Formula, Space group, Case, Theory, Remark, Result
gallium(III) nitride (GaN), -, "Mg replacing Ga adjacent to Fe replacing Ga (Mg_Ga–Fe_Ga), charge 0, spin 2, about Cs symmetry, nucleus: Ga with 4 N at 1.94 to 1.99 Å, 3.18 Å from the atom with the most spin, mean of 2 alike", PBEsol on HSE06 geometries, -, e²qQ/h for ⁶⁹Ga 13.6 MHz; Voronoi atomic spin population ρ 0.009 electrons
anatase TiO2 with 1 In for Ti and 1 interstitial Li in 16 formula units, -, "lowest arrangement found, stress-free, space group Pm, the ideal anatase cell's axes a ≤ b, single domain at 0 K and fixed strain", r2SCAN+rVV10 with PBEsol's Born charges and ε∞, "this method missed its lab check; functionals give different space groups; the cell is polar, so this may be a frozen ferroelectric's response", "large-signal εr (E ∥ b, ±1 MV/cm) 81.6; induced polarization ΔP along b at E = 1 MV/cm 7.14 μC/cm²; stored energy density at 1 MV/cm along the b axis 2.91 J/cm³"
supported Bi_2 cluster on θ-TaN(0001) terminated by a complete NH layer at the next N positions, -, unreacted with the surface, DFT (PBEsol), the same calculation in r2SCAN+rVV10 missed its lab check; an idealized termination, energy difference between heaped or upright and flat-lying structures (former minus latter) 0.10 eV
Ga-Zn-O in the amorphous phase (Ga:Zn at. ratio 1:2), -, "Zn atom (neighbours O at 1.89, 1.90 and 1.99 Å; nearest metal Ga at 3.02 Å; 4.55 Å from the defect) at an O vacancy with one H 2.1 Å away (charge 0; as H on metal; the missing O was bonded to 1 Ga and 3 Zn; the metals nearest to the vacant site are Ga at 1.7 Å, Zn at 2.1 Å, Zn at 2.4 Å, Zn at 2.4 Å and Zn at 3.3 Å)", r2SCAN meta-GGA, a learned potential made the glass; it may ionize in a larger cell; this form is never the stable one in HSE06, s-orbital spin population in the atom's PAW sphere 0.007 electrons; p-orbital spin population in the atom's PAW sphere 0.002 electrons; spin-up minus spin-down d occupation in the atom's PAW sphere 0.000 electrons
polar Pca2₁ phase of HfO2 with 6.25 cat.% Ca and 6.25 cat.% W, -, "stress-free, one quasi-random Hf28Ca2W2O64 cell, single domain, axis 1 the long one and 3 along the polarization as counted from fluorite", r2SCAN+rVV10, -, frozen-ion piezoelectric constant e33 0.61 C m⁻²; internal-strain part of the piezoelectric stress constant e33 -2.07 C m⁻²; C33 at fixed internal atomic coordinates 449 GPa
reaction Ir(C2H4)2(acac)* → Ir(C2H4)2* + acac* on Ir(211) precovered with 7.7 O per nm², -, "1.82 nm² cell, acac: acetylacetonate", harmonic transition-state theory on r2SCAN+rVV10//rev-vdW-DF2, "the same calculation in rev-vdW-DF2 missed its lab check on clean surfaces' barriers; the barrier may be too high, as the path starts above the reactants' lowest state; only an estimate, as no saddle converged; may be too fast, as any rise to the separated fragments isn't counted", "200 °C forward rate constant, log10(k/s⁻¹) -2.1; 300 °C forward rate constant, log10(k/s⁻¹) 0.5; 400 °C forward rate constant, log10(k/s⁻¹) 2.4; log10 of the reactive sticking coefficient at 300 °C, neglecting site blocking by the layer 0.0"
rutile titania, P42/mnm, "Re replacing Ti (Re_Ti), net spin 0 μB at charge +3 and 1 μB at charge +2", HSE06 hybrid DFT, "depends on the cell's size; such barriers missed their lab check, and real ones can be far lower", "non-radiative electron-capture barrier by Marcus theory, starting from charge state +3 0.07 eV"
"SiH3SiH2* → SiH3* + SiH2* on O-precovered, Si-terminated Mo3Si(110) (5.9 O/nm²)", -, 1.35 nm² cell, harmonic transition-state theory on RPBE//rev-vdW-DF2, "the layer rearranges into a higher form than its reference, and a lower one may exist; an adsorbate has partly split", "200 °C forward rate constant, log10(k/s⁻¹) 8.7; 300 °C forward rate constant, log10(k/s⁻¹) 9.4; 400 °C forward rate constant, log10(k/s⁻¹) 10.0"
one V atom on free-standing monolayer 1H-MoSe2 with O in place of one Se of the upper face, -, -, HSE06+rVV10 on r2SCAN+rVV10 geometries, not checked against measurements; a trap on the path costs more to leave; assumes that the spin changes freely, "top-to-bottom penetration barrier (Eb) from the as-landed adsorbed state 2.25 eV; ΔE‡ for upward passage through the sheet, relative to the landing site on the lower face 1.71 eV"
a-InGaZnO (In:Ga:Zn = 1:3:6), -, "O atom (bonded to 1 In, 1 Ga and 1 Zn; 3.19 Å from the defect) at an O vacancy holding one H (charge -1; as H on metal; the missing O was bonded to 1 Ga and 3 Zn; nearest metals Zn at 1.5 Å, Ga at 1.7 Å, Zn at 2.0 Å, Zn at 2.3 Å and Ga at 3.5 Å)", r2SCAN meta-GGA, "not checked against measurements; a learned potential made the glass; metals trap two of the electrons, and in HSE06 such forms are almost never as stable as charge +1; without the cell's charged background, about 0.2 eV higher per unit of positive charge; with the core hole its sign may differ", initial-state O 1s binding energy relative to the average for oxygen in the defect-free film -0.73 eV; initial-state oxygen 1s core-electron binding energy minus that of the same atom without the defect -0.41 eV
short-circuited Pt(111)/wurtzite Al0.67Sc0.33N(0001)/Pt(111) capacitor, -, "8 cation planes thick, ordered alloy with zigzag chains of the rarer cation, fcc Pt strained to fit the film, abrupt single-domain model, with Ru in place of the metal of the electrode's first plane at its top interface, polarized toward the top interface, at the interface that the polarization points toward", r2SCAN+rVV10, not checked against measurements, "N(film)–Ru(electrode) contacts per unit interface area 3.6 per nm²; minimum distance between N in the film and Ru in the electrode 2.31 Å; avg. contact length, film N to electrode Ru 2.31 Å; Al(film)–Ru(electrode) contacts per unit interface area 14.5 per nm²; minimum distance between Al in the film and Ru in the electrode 2.56 Å; avg. contact length, film Al to electrode Ru 2.67 Å"
aluminum nitride (AlN), -, "Zn replacing Al adjacent to Mg replacing Al (Zn_Al–Mg_Al), charge +1, spin 3/2, about C1 symmetry, nucleus: Mg with 4 N at 1.98 to 2.25 Å, part of the defect, 2.25 Å from the atom with the most spin", PBEsol on HSE06 geometries, the ground state is unsure, CQ(²⁵Mg) 14.0 MHz; Voronoi atomic spin population ρ 0.032 electrons
silicon (Si), Fd-3m, "ordered alloy with Te substituting for 1 of 16 Si atoms, neutral Si15Te cell of symmetry R3m, in shear on (111) along [11-2], other stresses relaxed", r2SCAN meta-GGA, "the structure may change to another form before the highest stress; the cell distorts with no load, and only one orientation of that was followed; a metastable form, as the cell has a lower one with no load", normal strain εn across the shear plane at γ = 31.5% -0.6 %; normal strain εn across the shear plane at γ = 35% -1.0 %; normal strain εn across the shear plane at γ = 38.5% -1.6 %; normal strain εn across the shear plane at γ = 42% -2.1 %; normal strain εn across the shear plane at γ = 45.5% -2.9 %
3C-SiC, F-43m, "Co on C's site, charge +2, 1 unpaired electron, Co relaxed off the site, like an interstitial beside a vacancy", HSE06 hybrid DFT, "from a small supercell, whose images affect the defect strongly; rough, as a distortion around the defect is nearly unstable", longitudinal force constant between Co and each of the 2 nearest C atoms neighboring it or its starting site 5.3 eV/Å²; longitudinal force constant between Co and each of the 2 nearest Si atoms neighboring it or its starting site 11.9 eV/Å²; Co–Si stretching force constant for the 3rd nearest Si among the neighbors of Co and of its initial site 10.3 eV/Å²; Co–C stretching force constant for the 3rd nearest C among the neighbors of Co and of its initial site 5.3 eV/Å²; radial force constant for the 4th shortest Co–Si contact (counting Si atoms neighbouring Co or its unrelaxed site) -1.9 eV/Å²
a 5-layer stack of H-MoTe2 in AbA CaC AbA BcB CaC stacking, -, "sites lettered from the bottom, anions in capitals", DFT-LDA, not checked against measurements, lattice parameter fixed to that of the isolated monolayer 3.465 Å; potential step ΔV (upper minus lower vacuum) -138.6 mV; 2D sheet polarization normal to the plane (positive toward the top) -1.227 pC/m
amorphous Ga-Zn oxide (Ga:Zn = 5:1), -, "Ga atom (bonded to 5 O; 3.74 Å from the defect) at interstitial H (charge +1; as a hydroxyl; nearest metals Ga at 2.5 Å, Ga at 2.5 Å, Ga at 2.8 Å, Zn at 3.1 Å and Zn at 3.3 Å)", r2SCAN meta-GGA, such values missed their lab check; a learned potential made the glass, C_Q (e²qQ/h) of ⁷¹Ga -21.4 MHz; electric field gradient asymmetry parameter 0.47